Q: What does rev-vdW-DF2 give for SiF4 adsorbed on Si-terminated NbSi2(10-12) precovered with 5.2 Cl per nm² (1.53 nm² cell)?
A: The r_max(F–Si), adsorbate-internal bonds is 1.58 Å.